crystal; space group; method; remark; result
cubic Al₂Au; Fm-3m; RPBE on rescaled r2SCAN geometries; not checked against measurements; area-normalised bulk conductance in the ballistic limit ([110] direction, 300 K) 0.698 ×10¹⁵ S/m²
TaSi2; P6222; PBEsol + non-self-consistent spin-orbit coupling on rescaled r2SCAN geometries; not checked against measurements; area-normalised bulk conductance in the ballistic limit ([11-2-3] direction, 300 K) 0.378 ×10¹⁵ S/m²
tetragonal Al₃Ru₂; I4/mmm; r²SCAN; not checked against measurements; area-normalised bulk conductance in the ballistic limit ([1-10] direction, 300 K) 0.514 ×10¹⁵ S/m²
cubic AlNb₃; Pm-3n; PBEsol + non-self-consistent spin-orbit coupling on rescaled r2SCAN geometries; not checked against measurements; area-normalised bulk conductance in the ballistic limit ([1-10] direction, 300 K) 0.935 ×10¹⁵ S/m²
hexagonal Al₃Ir; P6₃/mmc; PBEsol on rescaled r2SCAN geometries; not checked against measurements; area-normalised bulk conductance in the ballistic limit ([1-210] direction, 300 K) 0.268 ×10¹⁵ S/m²